Simulation summary

| compound | case | method | remark | ΔE<sub>ads</sub> relative to the clean surface (positive = weaker adsorption) [eV] |
|---|---|---|---|---|
| Mo((CH3)3CN)2(N(CH3)2)2 adsorbed on Mo(321) precovered with 5.4 CO per nm² | 1.67 nm² cell | rev-vdW-DF2 | this method missed its lab check on clean surfaces; an adsorbed state may be short-lived | 1.32 |